With DFT (PBE), we obtain for MoMg4SiO9 (space group P-4m2, tetragonal) a total magnetic moment per atom of 0.00 Bohr magnetons per atom.
With r2SCAN meta-GGA, we obtain for Sr2AsCl (space group P2_1/c, monoclinic) a total magnetic moment per atom of 0.00 Bohr magnetons per atom.
Calculations on Gd2AsF3 (space group P-3m1, trigonal) with r2SCAN meta-GGA yield a total magnetic moment per atom of 0.00 Bohr magnetons per atom.
With r2SCAN meta-GGA, we obtain for Mn2MoN3 (space group P63/mmc) a total magnetic moment per atom of 0.00 Bohr magnetons per atom.
Calculations on Mg5Gd (space group F-43m, cubic) with r2SCAN meta-GGA yield a total magnetic moment per atom of 0.00 Bohr magnetons per atom.
Calculations on Ra3AsI3 (space group Cc, monoclinic) with r²SCAN+rVV10 yield a total magnetic moment per atom of 0.00 Bohr magnetons per atom.
Calculations on CuPtPdMg (space group I4/mmm, tetragonal) with r2SCAN meta-GGA yield a total magnetic moment per atom of 0.00 Bohr magnetons per atom.
With r2SCAN meta-GGA, we obtain for CaIrAs (space group Cmcm) a total magnetic moment per atom of 0.00 Bohr magnetons per atom.
With r²SCAN+rVV10, we obtain for AlRbGe3O8 (space group P-1, triclinic) a total magnetic moment per atom of 0.00 Bohr magnetons per atom.
Calculations on La2GeP2O2 (space group P-4m2, tetragonal) with DFT (PBE) yield a total magnetic moment per atom of 0.00 Bohr magnetons per atom.
With r²SCAN+rVV10, we obtain for Be3LiNaO4 (space group P-6m2, hexagonal) a total magnetic moment per atom of 0.00 Bohr magnetons per atom.
Calculations on Fe3Mo5N8 (space group R3m) with r2SCAN meta-GGA yield a total magnetic moment per atom of 0.00 Bohr magnetons per atom.
Calculations on ScNi4B2 (space group Cmmm) with r2SCAN meta-GGA yield a total magnetic moment per atom of 0.00 Bohr magnetons per atom.
Calculations on ThBeF6 (space group I-4, tetragonal) with PBE0 yield a total magnetic moment per atom of 0.00 Bohr magnetons per atom.
Calculations on Zr3O5Se (space group Pmmn) with r²SCAN+rVV10 yield a total magnetic moment per atom of 0.00 Bohr magnetons per atom.
With r2SCAN meta-GGA, we obtain for Mn6B2H (space group I4/mcm, tetragonal) a total magnetic moment per atom of 0.00 Bohr magnetons per atom.
Calculations on MgCuTeSe3 (space group P2_1, monoclinic) with r2SCAN meta-GGA yield a total magnetic moment per atom of 0.00 Bohr magnetons per atom.
With r2SCAN meta-GGA, we obtain for Y6NiCd2 (space group Immm) a total magnetic moment per atom of 0.00 Bohr magnetons per atom.
Calculations on Hf6Sc2Lu (space group P6_3/mmc, hexagonal) with r2SCAN meta-GGA (remark: the magnetic order is undecided) yield a total magnetic moment per atom of 0.00 Bohr magnetons per atom.
With r2SCAN meta-GGA, we obtain for Ru4NdCsAs4 (space group P4/mmm, tetragonal) (remark: 4f moments left out) a total magnetic moment per atom of 0.00 Bohr magnetons per atom.
With r²SCAN+rVV10, we obtain for Ca2BrClF2 (space group P4mm, tetragonal) a total magnetic moment per atom of 0.00 Bohr magnetons per atom.
With r2SCAN meta-GGA, we obtain for BiBO3 (bismuth orthoborate) (space group P6_322, hexagonal) a total magnetic moment per atom of 0.00 Bohr magnetons per atom.
With DFT (PBE), we obtain for Be2Ni (space group I4/mmm, tetragonal) a total magnetic moment per atom of 0.00 Bohr magnetons per atom.
With optB86b-vdW, we obtain for BiTe2S (space group Cmcm, orthorhombic) a total magnetic moment per atom of 0.00 Bohr magnetons per atom.
With r²SCAN+U, we obtain for Ti2Fe2O7 (space group Cm, monoclinic) a total magnetic moment per atom of 0.00 Bohr magnetons per atom.
With r2SCAN meta-GGA, we obtain for ZnNiFe4O8 (space group R3m) a total magnetic moment per atom of 0.86 Bohr magnetons per atom. As measured, Zn0.5Ni0.5Fe2O4 (alloy, spinel, Fd-3m) has a saturation moment per atom of 0.714 μB (low temperature).
With HSE06 hybrid DFT, we obtain for Mg2LiKH6 (space group P312, trigonal) a total magnetic moment per atom of 0.00 Bohr magnetons per atom.
Calculations on GdMg2Cu3 (space group P4/nmm) with r2SCAN meta-GGA yield a total magnetic moment per atom of 0.00 Bohr magnetons per atom.
With HSE06 hybrid DFT, we obtain for CaBeC2O6 (space group I-42d, tetragonal) a total magnetic moment per atom of 0.00 Bohr magnetons per atom.
With r2SCAN meta-GGA, we obtain for Cd2Eu (space group Imma, orthorhombic) a total magnetic moment per atom of 0.00 Bohr magnetons per atom.
Calculations on BaI2O6 (space group C2/c) with DFT (PBE) yield a total magnetic moment per atom of 0.00 Bohr magnetons per atom.
Calculations on PbSiO3 (lead(II) metasilicate) (space group Pbcm, orthorhombic) with r²SCAN+rVV10 yield a total magnetic moment per atom of 0.00 Bohr magnetons per atom.